Ti3Ge [I-4], isolated Sb impurity by r2SCAN (remark: it replaces Ge) => heat of solution ΔH_sol at the solubility limit 0.18 eV, volume change ΔV 7.5 Å³ per solute atom
SrSiO3 [P-1], Al on Si's site, site 2i at 0.04 0.02 0.7 by r2SCAN with HSE06 band edges => ZPL energy for electron capture by the 0 charge state 4.90 eV, reorganization energy for electron capture by the q = 0 defect 1.29 eV, mean phonon energy ħω for electron capture at q = 0 59 meV, S (Huang–Rhys, lower bound) for e⁻ capture at q = 0 21.7, classical NMP barrier (e⁻ capture, initial charge state 0) 2.53 eV, emission peak energy for radiative electron capture in charge state 0 3.61 eV
Hf4NbC4 [I4/m], (110)-oriented surface, top layer half a layer of Nb, then HfC by r2SCAN => outward displacement of the outermost Nb atoms relative to the slab centre -0.26 Å
Cs4TlSbCl12 [I41/amd], (110)-oriented surface, top layer half a layer of Cl, then 2 Cl, 2 Cs, TlSbCl4, 2 Cs, 2 Cl and 4 Cl by r2SCAN+rVV10 => specific surface energy 0.21 J/m^2
GaAlO3 [R32], vacant Ga site (VGa), under the most favorable growth conditions for the defect by r2SCAN with HSE06 band edges => midgap formation energy 2.84 eV
Ge4SeS3 [P-1], N substituting for S (NS), Wyck. 2i, x/a = 0.21, y/b = 0.69, z/c = 0.15 by HSE06 (remark: further charges may be stable) => luminescence band width at 300 K for capture of an electron by the defect with charge 0 0.39 eV
CaCo2F6 [P-31m], (10-10)-oriented surface, top layer CoF2, then CaF2 by r2SCAN+U => specific surface energy 0.87 J/m^2
Rb2Li2GeO4 [P-1], (010)-oriented surface, top layer Li, then Rb, O and O by r2SCAN => specific surface energy 0.57 J/m^2
A-site-ordered perovskite YMn3Al4O12, (211)-oriented surface, top layer O, then MnAl (out of YMnAl2) and O, from the bulk band edges by HSE06 => conduction band minimum below the vacuum level 3.62 eV
Ba0.369Ca0.631O [Fm-3m], random substitutional alloy by HSE06 => theoretical energy gap including spin-orbit interaction 4.11 eV
diamond-cubic Ge [Fd-3m], interstitial Ta by r2SCAN with HSE06 band edges => spectral width of the emission at T = 300 K (h⁺ capture, initial q = 0) 0.25 eV
Ca4Ta2O9 [P21/c], Ta on the Ca site (TaCa), 2d site at (0.5, 0, 0.5) by r2SCAN with HSE06 band edges (remark: further charges may be stable) => number of singly occupied orbitals in the +3 charge state 0.00, number of singly occupied orbitals in the +2 charge state 1, number of singly occupied orbitals in the +1 charge state 2, number of singly occupied orbitals in the 0 charge state 3
BaMo3Te3 [P63/m], neutral vacant Ba site (VBa), Ba-rich chemical potentials by r2SCAN+rVV10 => E_f 2.50 eV
GdAl2Si2 [P-3m1], (0001)-oriented surface, top layer Al, then Si by r2SCAN => specific surface energy 0.89 J/m^2
YPTeS3 [P-1] by r2SCAN+rVV10 => 1L electron affinity 4.34 eV, monolayer thickness between outermost atomic centers 6.06 Å, interlayer d-spacing of the bulk 7.41 Å, shortest interlayer contact distance d_min 3.64 Å
AgCoO2 [P63/mmc], interstitial Ag, in the growth that favours it most by r2SCAN with HSE06 band edges (remark: further charges may be stable) => formation energy in the +1 charge state with the Fermi level at the valence band maximum 4.16 eV
CaSeO3 [P21/c], (100) surface, ending in O over Se, from the bulk band edges by HSE06 => conduction band minimum below the vacuum level 0.93 eV
Y3Ir2PdIn2Sn [Amm2], (011)-oriented surface, top layer Sn, then Ir and, on the other side, top layer YPdIn, then In by r2SCAN => averaged surface energy E_surf 1.31 J/m^2, mean surface stress (f_xx + f_yy)/2 (tension positive) 1.1 N/m
Rb2Os3O5Cl7 [C2/c], neutral Cl vacancy, site 8f at 0.15 0.44 0.32, Cl-rich by r2SCAN => E_f 1.70 eV
Sr3Sn2O7 [Cmcm] by r2SCAN => formation energy per atom -2.57 eV per atom
La2Pd3AuSn4 [P-4m2], (100)-oriented surface, top layer LaPd2Sn2, then LaPdAuSn2 by r2SCAN => E_vac − E_F 4.05 eV
Ag4HgGe2S7 [Cc], N substituting for S (NS), 4a position with (x, y, z) = (0.24, 0.17, 0.86) by r2SCAN with HSE06 band edges => trap level E_t − E_v (0/-) 0.09 eV, trap depth E_c − E_t (0/-) 1.53 eV
calcite-type vanadium(III) borate, (01-18)-oriented surface, top layer O, then VBO by r2SCAN+U => outward displacement of the outermost O atoms relative to the slab centre 0.03 Å
GaAs (gallium(III) arsenide), Cl hopping between interstitial positions, -1 charge state by r2SCAN (remark: not checked against measurements) => 3D migration barrier 0.84 eV
θ-aluminium oxide, Ar hopping between interstitial positions, neutral by CCSD(T) embedded in RPA+ (remark: this method missed its lab check) => E_mig for diffusion along [0 1 0] 0.37 eV
Ba2V2O7 (barium divanadate) [P-1], (001)-oriented surface, top layer O, then O and BaO2, from the bulk band edges by r2SCAN => valence band maximum below the vacuum level 6.18 eV
GeSiS3 [P21/c], interstitial S by r2SCAN+rVV10 with HSE06 band edges (remark: further charges may be stable) => trap level E_t − E_v (2+/0) 0.56 eV, trap depth E_c − E_t (2+/0) 2.34 eV, trap level E_t − E_v (0/2-) 1.24 eV, trap depth E_c − E_t (0/2-) 1.66 eV
Cu2TeS3 [Cc], (110) surface, ending in S over Te and CuS and, on the other side, ending in Te over S and Cu by r2SCAN => averaged surface energy E_surf 0.30 J/m^2, mean surface stress (f_xx + f_yy)/2 (tension positive) 0.6 N/m
Zr3TiO8 [I-42m], Ti on Zr's site, site 4d at 0 0.5 0.25 by r2SCAN with HSE06 band edges (remark: further charges may be stable) => zero-phonon line for hole capture in charge state -1 4.25 eV, reorganization energy for hole capture by the q = -1 defect 0.90 eV, average phonon energy ⟨ħω⟩ for hole trapping at a defect of charge -1 74 meV, S (Huang–Rhys, lower bound) for h⁺ capture at q = -1 12.1, classical hole capture barrier (q = -1) 3.11 eV, vertical emission energy for radiative hole capture by the -1 state 3.35 eV
HfMoO4 [C2/m], (010)-oriented surface, top layer O, then HfMoO2, from the bulk band edges by HSE06 => conduction band minimum below the vacuum level 4.74 eV
ternary skutterudite Rh2Ge3Se3 [R-3], Rh vacancy, site 18f at 0.0 0.5 0.25, in the growth that favours it most by r2SCAN with HSE06 band edges => midgap formation energy 2.01 eV
CuGaTe1.5Se0.5 [I-42d], random substitutional alloy by r2SCAN+rVV10 => average first-neighbour Cu–Te interatomic distance 2.55 Å, average first-neighbour Cu–Se interatomic distance 2.42 Å, average first-neighbour Ga–Te interatomic distance 2.62 Å, average first-neighbour Ga–Se interatomic distance 2.47 Å